Calculated properties

1. Ni4Al2BiSb in Pm: r2SCAN density of states within about 0.2 eV of the Fermi energy 0.374 states/eV per atom
2. Ta₂WNbP₄ in P3m1: PBEsol density of states within about 0.2 eV of the Fermi energy 0.295 states/eV per atom